Simulation summary

With r²SCAN ΔSCF on r²SCAN+rVV10 geometries, we obtain for a surface Al atom (bonded to 3 O, and to N of the adsorbate; 0.3 Å above the adsorbate-free surface's top heavy atom; one of 2 alike) beside reacted ZrCp(NMe2)3 (split into C6H18N3Zr (on Al and O) and C5H5 (on Al)) on clean α-Al2O3(0001) slab (adsorption density 0.73 nm⁻²) (remark: its lab check passed, but had no case like this; other products may be lower) a XPS chemical shift of Al 2p3/2 from the substrate component of -0.52 eV, an initial-state contribution to the substrate-referenced aluminum 2p3/2 binding-energy shift of -0.66 eV and a ΔBE_final(Al 2p3/2) vs. substrate peak of 0.14 eV.
With HSE06 hybrid DFT, we obtain for interstitial H near the interface of Al2O3 on GaN(0001) (2.0 Å into the amorphous Al2O3 from interface 2, the N face, (000-1), of GaN against Al2O3, bonded to 1 O at charge +1, bonded to 2 Al at charge -1) (remark: one site in one model; its depth differs with its charge; this method missed its lab check; includes rebonding) a mass-weighted distortion ΔQ (+1/-1) of 12.3 amu^½ Å.
With r²SCAN+rVV10, we obtain for the reaction GeH4 → GeH3* + H* on amorphous HfO2 with 6.7 OH per nm² (1.19 nm² cell) (remark: this method missed its lab check on barriers; one patch of a glass that a learned potential made) an Ea from the adsorbed state of 1.38 eV and a transition-state energy relative to the separated reactants of 0.97 eV.
With r2SCAN meta-GGA, we obtain for substitutional Cd on the Cu site at the maximum of the generalized stacking fault energy (GSFE) curve for 1/6[11-2] slip on the (111) plane in Cu (copper) (space group Fm-3m) a cadmium Bader net charge at the nearest site to the fault plane of 0.19 e, a nearest-neighbour distance of Cd at the site closest to the fault plane of 2.565 angstrom, a cadmium Bader net charge away from the fault (bulk-like site) of 0.19 e, a shortest interatomic distance to Cd at a site far from the fault of 2.598 angstrom and a relaxation volume Ω_rel in the bulk-like region distant from the fault of 8.4 Å^3.
With PBEsol on HSE06 geometries, we obtain for a Si-for-N substitution in AlN (aluminium nitride) (charge 0, spin 1/2, about C1 symmetry, nucleus: Al with 3 N at 1.86 to 1.89 Å and 1 Si at 2.27 Å, 2.27 Å from the atom with the most spin) (remark: the isotropic part lacks core polarization) an isotropic component of the aluminum-27 hyperfine interaction of 90.8 MHz and a ²⁷Al dipolar hyperfine coupling b (A∥ = a_iso + 2b) of 16.1 MHz.
With HSE06 hybrid DFT, we obtain for O_i in a-In-Zn-O (In:Zn = 1:3) (at a site where it rests at charge 0 as a peroxide ion, with O bonded to Zn at 2.12 Å, In at 2.16 Å, and O bonded to Zn at 1.99 Å, Zn at 2.04 Å, Zn at 2.13 Å, Fermi level at the conduction band minimum, against ½O2) (remark: a learned potential made the glass; not checked against measurements, and a related check on crystals missed; one site in one model) an E_f (q = 0) of 0.70 eV and an E_f (q = -2) of -0.60 eV.
Calculations on the surface reaction BHOC(CH3)(CHC(CH3)(O))_ads → acac_ads + BH_ads on Mo(110) (acac: acetylacetonate) with harmonic transition-state theory on optB88-vdW//rev-vdW-DF2 (remark: the same calculation in rev-vdW-DF2 missed its lab check on barriers) yield a log10 of the rate constant of the forward reaction in s⁻¹ at 200 °C of 3.1, a log10 of the rate constant of the forward reaction in s⁻¹ at 300 °C of 4.8, a log10 of the rate constant of the forward reaction in s⁻¹ at 400 °C of 6.1 and a log10 of the reverse rate coefficient in s⁻¹ per surface site at 300 °C, for unit coverages of the reacting species of 2.7.
With optB88-vdW//rev-vdW-DF2, we obtain for surface-bound SiCl3N(CH3)2 on silicon-terminated tetragonal MoSi2(112) (remark: the same calculation in rev-vdW-DF2 missed its lab check) an adsorption energy E_ads (negative = bound) of -1.04 eV and a ΔEf (references: CH4(g), NH3(g), SiH4(g), HCl(g), H2(g)) of -2.26 eV.